DFT results

TaSiC$_{2}$ (P6$_{3}$mc) by PET-OMAD-S (machine-learned potential) => mean atomic volume 12.2 Å³ per atom
NiPtFeMn (R3m) by MACE-MPA-0 (machine-learned potential) (remark: not the ground state) => mean atomic volume 12.9 Å³ per atom